Compound & Space group & Case & Functional & Remark & Result \\
\hline
hydroxylated beta-Ga2O3 (010) surface with 5.8 terminal and 5.8 bridging OH groups per square nanometre & - & reaction O-H* + GaBr3 → O-GaBr2* + HBr (first ligand exchange), 1.37 nm² surface cell & r2SCAN+rVV10 & not checked against measurements & adsorption energy before reaction (negative if bound) -1.86 eV; reaction energy (from the separated reactants to the separated products) -0.63 eV; reaction energy (from the separated reactants to the separated products, at the best site found) -1.22 eV; reaction energy (from the separated reactants to the adsorbed products, before desorption) -1.05 eV; desorption energy of the gaseous product 0.42 eV \\
cobalt on the Ni sublattice at the Σ3 (111)[1-10] symmetric tilt grain boundary in NiAl with the CsCl structure & - & solute coverage of 3.52 nm⁻² & r2SCAN + Landauer transport & this method missed its lab check on pure metals' clean boundaries; what a magnetic solute adds depends strongly on the functional; the functionals differ on the solute's moment; may not be converged & specific resistance of one spin channel alone (spin up) 1.45 fΩ m²; specific resistance of one spin channel alone (spin down) 2.15 fΩ m² \\
heavily doped CdTe (F-43m) with 6.25% substitution of Te by I ([I] = 9.0×10²⁰ cm⁻³) & - & periodic dopant array, charge state q = 0, cell fixed to the undoped r2SCAN+rVV10 lattice, no SOC & HSE06 on r2SCAN geometries & not checked against measurements & number of free electrons per dopant 1; calculated band gap of the undoped host 1.541 eV \\
fluorinated m-HfO2(001) with 7.6 bridging F/nm² & - & surface Hf atom (bonded to 5 O and 2 F, and to O of the adsorbate; 1.3 Å below the adsorbate-free surface's top heavy atom) beside intact adsorbed H2O2, at a coverage of 0.95/nm² & r2SCAN ΔSCF on r2SCAN+rVV10 geometries & its lab check passed, but had no case like this; one of several forms of this termination; the surface is metastable, as it has a lower form; less sure for a transition metal in a compound & core-level Hf 4f7/2 binding-energy shift (relative to the substrate's own line) 0.52 eV; initial-state part of the Hf 4f7/2 shift (relative to the substrate's own line) 0.28 eV; final-state (screening) part of the Hf 4f7/2 shift (relative to the substrate's own line) 0.24 eV \\
solid Hf(C11H23N2)(C5Me5)(Me)2 (C11H23N2 has SMILES CCN=C([N-]C(C)(C)C)C(C)(C)C) & - & P21/c molecular crystal, 4 f.u. per primitive unit cell, hypothetical packing using the Zr analogue as template, disorder reduced to one ordered configuration & rev-vdW-DF2 & - & density 1.486 g/cm³; lattice constant along the unique axis 9.953 Å \\
amorphous In-Zn oxide (In:Zn = 2:1) & - & In atom (bonded to 5 O; 3.67 Å from the defect) at interstitial H (charge +1; as a hydroxyl; nearest metals Zn at 2.4 Å, In at 2.6 Å, In at 2.8 Å, In at 2.9 Å and In at 3.0 Å) & DFT (r2SCAN) & such values missed their lab check, which had only other elements; a learned potential made the glass; the structure isn't a minimum in HSE06 & quadrupole coupling C_Q of ¹¹⁵In -96 MHz; field-gradient asymmetry η 0.73 \\
sapphire (alumina) & - & La–La complex (LaAl–LaAl), charge -1, spin 1/2, about C1 symmetry, nucleus: Al with 6 O at 1.81 to 1.99 Å, 3.86 Å from the atom with the most spin & DD-PBE0 on HSE06 geometries & - & quadrupole coupling eQVzz/h of ²⁷Al -5.57 MHz; net spin on the atom (in its Voronoi cell) 0.009 electrons \\
Ge4Se3S & P-1 & Sb on Ge's site, an ordered alloy, on the 2i site with 1 S + 2 Se neighbours at a mean 2.53 Å & r2SCAN+rVV10 with HSE06 band edges & this method missed its lab check & highest stable charge 1 e; lowest stable charge -1 e \\
CHCHCCHCHCHO adsorbed on Rh(100) & - & - & rev-vdW-DF2 & - & shortest bond from adsorbate C to surface Rh 2.02 Å; shortest bond from adsorbate H to surface Rh 1.84 Å; shortest bond from adsorbate O to surface Rh 2.14 Å; longest C-C bond length within the adsorbate 1.45 Å; C-H bond length within the adsorbate 1.17 Å; C-O bond length within the adsorbate 1.34 Å \\
bare wurtzite ZnO(10-10) & - & recoil ejection of O from the surface, kick 50° from the outward normal at a random open azimuth to the O atom, which has 3 O-Zn bonds to the surface and is outermost, 1.34 nm² cell at 0 K & DFT (r2SCAN) & not checked against measurements & frozen-atom removal energy (to take neutral O far away with every atom frozen) 6.25 eV \\
amorphous multicomponent oxide with In, Ga and Zn cations in a mole ratio of 2:3:1 & - & O atom (bonded to 1 In and 2 Ga; 2.62 Å from the defect) at interstitial H (charge -1; as a hydroxyl; nearest metals Ga at 2.3 Å, Zn at 2.5 Å, In at 2.6 Å, Ga at 3.1 Å and In at 3.1 Å) & DFT (r2SCAN) & not checked against measurements; a learned potential made the glass; metals trap two of the electrons, and in HSE06 such forms are almost never as stable as charge +1; includes a lasting rearrangement of the glass; without the cell's charged background, about 0.2 eV higher per unit of positive charge; with the core hole its sign may differ & initial-state O 1s binding-energy shift (relative to its element's mean in the defect-free film) -0.25 eV; initial-state O 1s binding-energy shift (relative to the same atom without the defect) -0.02 eV \\
reaction Al(CH3CH(CH2)CH3)2I* → Al(CH3CH(CH2)CH3)I* + CH3CH(CH2)CH3* on Al/Cu-terminated θ-CuAl2(101) & - & - & rev-vdW-DF2 & this method missed its lab check & activation barrier from the adsorbed reactant 0.22 eV; energy of the transition state relative to the gas-phase reactant -1.27 eV \\
first-order saddle point for F diffusion into the Si-terminated tetragonal MoSi2(112) surface & - & adsorbed F at 9.7 nm⁻² (8/cell), least-bound atom only, rest left on the surface, connecting its best site in the top 2.15 Å with its best site 2.15–4.3 Å into the slab & rev-vdW-DF2 & a whole plane shifted sideways, so it may depend on the slab's size & largest displacement of a host atom (in the cell, from all its F atoms together) 1.31 Å; strain energy of the host lattice (in the cell, from all its F atoms together) 6.36 eV \\
bare GaN(10-10) & - & C atom (bonded to H, O and 2 C) of intact adsorbed AlMe2(OiPr), coverage 1.01 per nm² & r2SCAN on r2SCAN+rVV10 geometries & at best metastable, as a reacted form is lower & Bader charge of C (ground state) 0.48 e; Bader charge of C (with the core hole, counting its charge) -0.59 e; adsorbate's gain of Bader electrons with the core hole (which overstates the charge transfer) 0.14 \\
Be substituting for Ni in amorphous Ni60Nb40 & - & sample mean, one value per site & RPBE on r2SCAN geometries & the same calculation in r2SCAN missed its lab check; a learned potential made the glass; some hops differ from the host atom's; only 2 sites gave a value; sites were chosen for an easy hop of the host's atom & activation energy of the vacancy hop relative to Ni's own (barrier difference less binding) 0.08 eV \\
amorphous multicomponent oxide with In, Ga and Zn cations in a mole ratio of 1:2:1 & - & In atom (bonded to 6 O at 2.18 to 2.39 Å), defect-free quenched configuration #8 & r2SCAN with semicore states & such values missed their lab check, which had only other elements; a learned potential made the glass; the sign means little, as η is near 1 & quadrupole coupling C_Q of ¹¹⁵In 158 MHz \\
clean (100) facet of TiC & - & ordered monolayer of the carboxylic acid C13H26O2 (R-COOH → RCOO* + ½ H2, R = dodecyl), 5.36 molecules/nm², 1 per cell & rev-vdW-DF2 & this kind of calculation missed its lab check; such tilts were far too large & tilt of the tails from the surface normal 24 degrees \\
hafnium nitride & Fm-3m & self-supporting film (orientation (100), thickness 1.13 nm), 5-layer slab & RPBE on rescaled r2SCAN geometries & this method missed its lab check on elements' work functions & work function 2.11 eV \\
interstitial H in amorphous In-Ga-Zn oxide (In:Ga:Zn = 2:1:1) & - & 171-atom sample no. 3, Fermi level at the conduction band minimum, against ½H2 & HSE06 (relaxed in HSE06) & a learned potential made the glass; the activation energy is too high, to judge by measurements & lowest formation energy plus long-range migration barrier (charge +1) 0.21 eV \\
atomic N adsorbate on the TiSi (210) facet terminated by both Si and Ti & - & axes b < c < a, 1.0 N atoms/nm², most stable site & rev-vdW-DF2 & - & vibrational frequency of N in the fixed host (lowest of three modes) 418 cm⁻¹; vibrational frequency of N in the fixed host (middle of three modes) 497 cm⁻¹; vibrational frequency of N in the fixed host (highest of three modes) 543 cm⁻¹ \\
the reaction 1/2 [ScBr3]2(g) + 4 SiH4(g) → ScSi(s) + 3 SiH3Br(g) + 7/2 H2(g) & - & - & rev-vdW-DF2 & this method missed its lab check, putting depositions too far uphill & electronic reaction energy 1.19 eV; reaction free energy with each gas at 1 bar (200 °C) 0.06 eV; reaction free energy with each gas at 1 bar (300 °C) -0.16 eV; reaction free energy with each gas at 1 bar (400 °C) -0.38 eV \\
single Al atom adsorbed at an A-type, square-microfaceted step of Ir(111) & - & - & DFT (PBEsol) & - & energy at the step's foot relative to the terrace -1.464 eV \\
Rh at the Σ3 (112)[1-10] symmetric tilt grain boundary in bcc Mo & - & one solute atom per 0.73 nm² & RPBE & the same calculation in r2SCAN missed its lab check & segregation energy from a substitutional site in bulk Mo (negative if bound) (most stable site) -0.51 eV \\
amorphous multicomponent oxide with In, Ga and Zn cations in a mole ratio of 1:1:2 & - & O atom (bonded to 1 In and 3 Zn; 3.36 Å from the defect) at interstitial H (charge +1; as a hydroxyl; nearest metals Zn at 2.4 Å, Zn at 2.4 Å, Zn at 2.5 Å, In at 2.7 Å and Zn at 2.8 Å) & DFT (r2SCAN) & not checked against measurements; a learned potential made the glass; includes a lasting rearrangement of the glass; without the cell's charged background, about 0.2 eV higher per unit of positive charge; with the core hole its sign may differ & initial-state O 1s binding-energy shift (relative to its element's mean in the defect-free film) -0.05 eV; initial-state O 1s binding-energy shift (relative to the same atom without the defect) -0.35 eV \\
gas-phase abstraction by CH3 from Ru(cymene)(tmm), giving Ru(cyclo[C(CH(CH2)(CH3))CHCHC(CH3)CHCH])(tmm) and CH4 & - & cymene: p-cymene, tmm: trimethylenemethane & ωB97X-D3(BJ) & - & C-H distance (reacting bond in the first reactant) 1.10 Å; C-H Mayer bond order (reacting bond in the first reactant) 0.97; Hirshfeld charge on the Ru in the first reactant 0.34 e; Hirshfeld charge on the C at the reaction site in the first reactant -0.12 e \\
SiO2/Si0.25Ge0.75(001) stack (unstrained substrate) & - & Ge atom (bonded to 1 Si at 2.40 Å and 2 Ge at 2.52 to 2.54 Å; 0.0 Å from the defect's centre; 0.3 Å into the Si0.25Ge0.75 from the interface) at a Ge dangling bond (backed by two Ge and one Si) (charge -1; 0.3 Å into the Si0.25Ge0.75 from the interface) in a stack & r2SCAN ΔSCF on HSE06 geometries & atoms' shifts narrowly missed their lab check; one small model of the interface; the alloy is an ordered stand-in & core-level Ge 2p binding-energy shift (relative to the mean line inside the Si0.25Ge0.75 without the defect) -1.16 eV \\
Ge(100)-(2×1), with one OH and one H on each dimer, and every OH on the same side of the row & - & surface O atom (bonded to Ge, and to Si of the adsorbate; level with the adsorbate-free surface's top heavy atom) beside the adsorbed product of the step O-H* + Si2Cl6 → O-Si(SiCl3)Cl2* + HCl (SiCl3 = trichlorosilyl), coverage 0.78 per nm² & r2SCAN+rVV10 & the product may have lower forms & bond length O-Ge 1.82 Å; bond length O-Si (to the adsorbate) 1.59 Å \\
monolayer GeTe in the SnS structure & - & in a form with the cell's two metals shifted opposite ways, on the polar form's lattice & r2SCAN+rVV10 & not checked against measurements; the gap closes, so it's sensitive to the k-mesh & energy relative to the polar form 116.67 meV per 4-atom cell \\
amorphous Ga-Zn oxide (Ga:Zn = 1:1) & - & Ga atom (bonded to 4 O; 3.84 Å from the defect) at interstitial H (charge -1; as H on metal; nearest metals Zn at 1.6 Å, Zn at 2.2 Å, Zn at 2.4 Å, Zn at 2.8 Å and Ga at 2.8 Å) & LAK on r2SCAN geometries & such values missed their lab check; a learned potential made the glass; usually not the lowest form at this charge; includes a lasting rearrangement of the glass & quadrupole coupling C_Q of ⁷¹Ga -10.5 MHz \\
TiB2 & P6/mmm & C migration by the interstitial mechanism, at the highest saddle for diffusion in three dimensions, C next to 2 B, host B displaced off the lattice sites & DFT (r2SCAN) & - & shortest C-B distance 1.38 Å; distance of C from the nearest ideal B site (a vacated one) 0.74 Å; length of C's hop 1.10 Å \\
ordered Hf0.5Zr0.5O2 & Pc & Si–Mg complex (SiHf–MgHf), polar orthorhombic phase, Hf and Zr in alternate (001) planes, charge -2, atom: O with 1 Si at 1.69 Å, 2 Zr at 2.15 to 2.33 Å and 1 Mg at 2.19 Å, 1.7 Å from the defect & PBEsol ΔSCF on r2SCAN geometries & such values missed their lab check & core-level O 1s binding-energy shift (relative to the same site in the perfect crystal) 0.97 eV; core-level O 1s binding-energy shift (relative to the mean over O's sites in the perfect crystal) 0.75 eV \\
the reaction SiH3CH3* → SiH2CH3* + H* on Ru/Si-terminated CsCl-type RuSi(110) precovered with 7.2 Cl per nm² & - & 0.97 nm² cell & optB88-vdW//rev-vdW-DF2 & the same calculation in rev-vdW-DF2 missed its lab check on clean surfaces' barriers; the surface itself rearranges; the layer rearranges into a higher form than its reference, and a lower one may exist & reverse activation barrier from the separately adsorbed products 0.35 eV; energy of the transition state relative to the gas-phase reactant -0.42 eV; energy of the transition state less that on the clean surface, both relative to the gas 0.68 eV \\